First-principles data

r2SCAN+rVV10 run on a shorted capacitor of polar (Pca21) Hf0.5Zr0.5O2 (001) between Si-ended CoSi2(001) electrodes, 8 cation planes thick, ordered alloy, fluorite-type CoSi2 strained to fit the film, abrupt single-domain model, polarization counted from cubic fluorite, with 1/2 O removed for each outermost cation at its top interface, polarized away from the top interface, at the interface that the polarization points away from (remark: not checked against measurements; the electrode is strained by up to 5.1%) finished: interplanar distance from the film's interfacial cation layer to the nearest electrode plane = 2.56 angstrom, first-layer buckling of the electrode = 0.27 angstrom, net charge of the nearer electrode half by Bader partitioning, normalised to interface area = -0.48 e/nm², ⟨q_Bader⟩ of the film's outermost O atoms = -1.51 e, height of the film's outermost O atom relative to its last cation plane = 1.05 angstrom
transition-state theory on r2SCAN+rVV10 run on SrTiO3 (amorphous), reaction Ti-O + H2 → Ti-H + H-O of one molecule with one Ti-O bond, at one 1.79 Å bond chosen for a low-energy saddle point, where the Ti under attack has 5 O neighbours and the leaving O has 1 Ti and 3 Sr, its other bonds lying at 108°, 119° and 131° to this one (remark: not checked against measurements; a learned potential made the glass; other bonds change too; may be several orders of magnitude too high; the search is unsure in glasses with a metal; reducing the cations instead may be far more favourable; the attacked bond doesn't fully break; no tunnelling or back reaction) finished: log10 of the number of reactions per bond per second at 25 °C when equilibrated with the gas at 1 bar = -7.5
r2SCAN on HSE06 geometries run on 4H-SiC, defect pair of phosphorus substituting for carbon and magnesium substituting for silicon, 4H polytype, charge +2, spin 3/2, on the quasi-cubic site of C and the quasi-cubic site of Si, about C3v symmetry, nucleus: C with 4 Si at 1.93 to 1.97 Å and 1 Mg at 2.36 Å, 3.15 Å from the atom with the most spin (remark: in a test radical the isotropic part was over 25% off the all-electron value) finished: isotropic ¹³C hyperfine coupling constant = 10.4 MHz, dipolar ¹³C hyperfine coupling constant T (A∥ = a_iso + 2T) = -0.76 MHz
r2SCAN+rVV10 run on Si0.5Ge0.5(100)-(2×1), with one Cl on each dimer atom, etch step H(g) → H (on its neighbour Si), with the surface's Ge-Si parted (the first reaction of H• near the Ge-Si dimer bond of (*Si)2(*SiCl)GeCl), near the site: one Si atom starts bonded to Cl at 2.04, Ge at 2.38, Ge at 2.39, Ge at 2.46 Å, 1.22 nm² cell (remark: its electronic state is in doubt; one random arrangement of the alloy) finished: length of the newly formed Si-H bond in the product = 1.49 angstrom
r2SCAN meta-GGA run on AlN, defect pair of a nitrogen interstitial and boron substituting for aluminum, charge +3, Cs symmetry, local vibrational mode: the highest of 5, shared by the defect's N and B (remark: the structure may be metastable in r2SCAN) finished: fraction of the mode's kinetic energy localized on the defect's N atom = 0.61, fraction of the mode's kinetic energy on one N atom 1.30 Å from the defect N atom = 0.23, fraction of the mode's kinetic energy localized on the defect's B atom = 0.13, fraction of the mode's kinetic energy on one N atom 1.35 Å from the defect N atom = 0.03, angle of the mode eigenvector to the crystallographic c axis at the defect's nitrogen atom = 34 degrees
PBE0-D3(BJ)/SMD//B3LYP-D4 run on aqueous ScCl2(H2O)-OSc(OH)2(H2O) + H3PO4 reaction (Sc–O cleavage, Sc2O3 cluster model), plus 3 explicit H2O, etchant conc. 1 M, route beginning with attachment of the incoming group to the metal (remark: this method missed its lab check; includes the metal's uptake of water; the metal may hold too few waters; forms with a further bridge, which can be much lower, were left out) finished: G(reactant complex) − G(separated reactants) at 25 °C = -101.4 kJ/mol, ΔG‡(TS1) vs. separated reactants (Sc–O formation, 25 °C) = -88.5 kJ/mol, Gibbs free energy at 25 °C of intermediate Int1 (after the metal binds a new ligand other than water, before bond cleavage) referenced to the infinitely separated reactants = -139.6 kJ/mol, free energy of intermediate 2, with the bond unbroken and a new non-aqua ligand on the metal centre, relative to the isolated reactants at 25 °C = -111.2 kJ/mol, free energy of the third transition state (Sc-O bond breaking) with respect to the isolated reactants at 25 °C = -101.3 kJ/mol, product-complex free energy at 25 °C, referenced to the free reactants = -117.2 kJ/mol
HSE06 ΔSCF run on amorphous Al2O3 on amorphous InGa3Zn2O8, Ga atom (bonded to 4 O at 1.81 to 1.89 Å; 2.4 Å from the defect's centre; 0.4 Å into the amorphous InGa3Zn2O8 from the interface) at an O vacancy (charge +2; 0.2 Å into the amorphous InGa3Zn2O8 from the interface) in a stack (remark: atoms' shifts narrowly missed their lab check; one small model of the interface; includes a wider rearrangement of the stack) finished: defect-induced shift in the Ga 2p binding energy of the same atom = 0.50 eV
r2SCAN+rVV10 run on (In, F) co-substituted perovskite BaZrO3 (1 In on Zr sites and 1 F on O sites per 8 formula units), Pm-symmetry configuration, lowest in energy of those found, stress σ = 0 (remark: not checked against measurements; its symmetry isn't settled) finished: largest deviation of O from its ideal lattice site = 0.23 angstrom, largest deviation of F from its ideal lattice site = 0.19 angstrom